Calculations on AuSn(10-10) on top of Cu$_2$HgGeS$_4$(001) with r2SCAN+rVV10 yield a d$_{min}$ (film–substrate) of 2.62 Å and an interface dipole (ID) of -0.04 eV.
Calculations on Fm-3m Cu(111) on Fm-3m CeO2(111) with r2SCAN+rVV10 yield a d$_{min}$ (film–substrate) of 1.98 Å and an interface dipole (ID) of 0.44 eV.
Calculations on Al(100) on top of Cu$_2$CdSnTe$_4$(001) with r2SCAN+rVV10 yield a d$_{min}$ (film–substrate) of 2.52 Å and an interface dipole (ID) of -0.16 eV.
With r2SCAN+rVV10, we obtain for Al(100) on top of NdSF(001) a d$_{min}$ (film–substrate) of 2.41 Å and an interface dipole (ID) of -0.39 eV.
With r2SCAN+rVV10, we obtain for SrSn(010) on top of YNiBi(110) a d$_{min}$ (film–substrate) of 2.99 Å and an interface dipole (ID) of -1.54 eV.
With r2SCAN+rVV10, we obtain for W$_5$Si$_3$(101) on top of Nb$_2$O$_5$(100) a d$_{min}$ (film–substrate) of 1.73 Å and an interface dipole (ID) of -0.47 eV.
Calculations on Au(111) on top of CaO(100) with r2SCAN+rVV10 yield a d$_{min}$ (film–substrate) of 3.06 Å and an interface dipole (ID) of 1.63 eV.
Calculations on Ti$_2$GaC(0001) on top of InSe(0001) (P6$_3$/mmc) with r2SCAN+rVV10 yield a d$_{min}$ (film–substrate) of 2.44 Å and an interface dipole (ID) of -0.26 eV.
Calculations on P63/mmc V2AlC(0001) on P42/mnm FeGa3(111) with r2SCAN+rVV10 yield a d$_{min}$ (film–substrate) of 2.39 Å and an interface dipole (ID) of 0.61 eV.
Calculations on AuSn(10-10) on top of ZnSnAs$_2$(110) with r2SCAN+rVV10 yield a d$_{min}$ (film–substrate) of 2.59 Å and an interface dipole (ID) of -0.31 eV.
Calculations on V$_6$Si$_5$(010) on top of hexagonal CdSe(11-20) with r2SCAN+rVV10 yield a d$_{min}$ (film–substrate) of 2.39 Å and an interface dipole (ID) of -0.64 eV.
With r2SCAN+rVV10, we obtain for Cr(100) on top of AgAlTe$_2$(110) a d$_{min}$ (film–substrate) of 2.62 Å and an interface dipole (ID) of -0.52 eV.
With r2SCAN+rVV10, we obtain for HoTe(100) on top of hexagonal CdS(10-10) a d$_{min}$ (film–substrate) of 2.64 Å and an interface dipole (ID) of -1.49 eV.
With r2SCAN+rVV10, we obtain for Ag$_2$F(01-11) on top of CsN$_3$(112) a d$_{min}$ (film–substrate) of 2.34 Å and an interface dipole (ID) of 1.63 eV.
Calculations on ZrSiS(001) on top of GeSe(001) with r2SCAN+rVV10 yield a d$_{min}$ (film–substrate) of 2.84 Å and an interface dipole (ID) of 0.51 eV.
Calculations on TiAl$_3$(112) on top of Ca$_2$Ga$_2$O$_5$(010) with r2SCAN+rVV10 yield a d$_{min}$ (film–substrate) of 1.85 Å and an interface dipole (ID) of 0.68 eV.